With r²SCAN+rVV10, we obtain for initially bare α-Al2O3(0001), after adsorbing 0.7 HF per nm² (1.37 nm² cell) a mean Bader charge of added F bonded to 1 Al of -0.89 e and a mean length of the F-Al bonds formed by added F with Al coordination number 1 of 1.659 Å.